First-principles data

According to GGA-PBE, the (100) surface of FeNi2 in I4/mmm (6.3 Å film) has a surface energy per unit area of 2.31 J m⁻².

At the GGA-PBEsol level, the (11-20) surface of Pb5S3SeTe in R3m (8.6 Å film) shows an EA of 3.55 eV.

At the SevenNet-0+D3(BJ) (machine-learned potential) level, the (001) surface of MgO in Fm-3m (8.3 Å film) shows a surface energy per unit area of 1.31 J m⁻². In experiments on it, the surface energy is 1.2 J/m² ((001) face, extrapolated to 0 K, cleavage or contact angle).

According to PET-MAD-S 1.6 (machine-learned potential), As_Se (next to 1 Hf and 2 Ta) in a sheet of HfTaPtSe6 (1 of 18 replaced) has an energy of substitution of 1.11 eV.